Computed values

With PBEsol, we obtain for Na2HOBr in P21/m a volume per atom of 16 Å3/atom.
Calculations on VW2CN2 in C2 (under an applied pressure of 10 GPa) with r2SCAN yield a lattice parameter a of 6.196 angstrom, a cell length b of 4.883 angstrom, a cell length c of 3.936 angstrom, a volumetric mass density of 13.38 g/cm3, a ⟨dNN⟩ of 2.117 angstrom and a shortest C–neighbor distance in the first coordination shell of 2.121 angstrom.
Calculations on Sr2MnO3 in Immm with r²SCAN+rVV10 yield a DOS near EF (about ±0.2 eV) of 0.106 states/eV per atom, a spin polarization near EF of 4.49 % and a largest local spin magnetic moment μ_spin of 3.216 μ_B.
Calculations on ZnHfN2 in I-42d with MVS (remark: doubtful) yield a hole effective mass (harmonic mean over directions) of 1.130 m_e.
Calculations on MgZnSe2 in P3m1 (-2% uniaxial strain along [0001]) with PBEsol on HSE06 bands with spin–orbit coupling yield an electron mobility (directional average, 300 K) of 420.1 cm² V⁻¹ s⁻¹, an electron mobility parallel to the applied stress at 300 K of 363.5 cm² V⁻¹ s⁻¹, an electron mobility μe at 300 K averaged over directions normal to the stress axis of 448.4 cm² V⁻¹ s⁻¹, a p-type carrier mobility at 300 K (orientational average) of 33.96 cm² V⁻¹ s⁻¹, a hole mobility along the stress direction at 300 K of 50.58 cm² V⁻¹ s⁻¹ and a μp (⊥ stress, avg., 300 K) of 25.65 cm² V⁻¹ s⁻¹.
Calculations on ordered Hg0.5Zn0.5S in Pmn21 with r²SCAN-L (remark: doubtful) yield a hole effective mass (harmonic mean over directions) of 0.286 m_e.
Calculations on PtSeTe in C2/m (shear strain of +2.25% between the [010] and [001] directions) with rVV10 yield a min. optical phonon freq. at Γ (imag. as negative) of 69.94 cm⁻¹.
Calculations on LuBiO3 in R-3 (under an applied pressure of 8 GPa) with PET-OMAD-S (machine-learned potential) yield a volume per atom of 13 Å3/atom.
Calculations on ordered HgS0.25Te0.75 in R3m with PET-OMat-S (machine-learned potential) yield a bulk modulus K of 35 GPa.
Calculations on V3Ru in Cmcm with PBEsol yield a heat of formation of -0.3 eV atom⁻¹.
With PET-OMAD-S (machine-learned potential), we obtain for Sr2MgBN3 in P4/mmm a shear modulus (VRH average) of 31.33 GPa, a Young's modulus (Voigt–Reuss–Hill average) of 83.08 GPa, a C11 of 159.9 GPa, a C12 of 29.66 GPa, a C13 of 60.83 GPa and a C33 of 99.61 GPa.
With rVV10, we obtain for ZrTaSeTe3 in P3m1 (+1% (0001) biaxial strain, out-of-plane dimension fixed) a calculated VBM–CBM gap of 0.0 eV.